Computed values

TM gives trigonal IrBaSiO6 in P312, no. 149 a volume per atom of 14 Å^3/atom.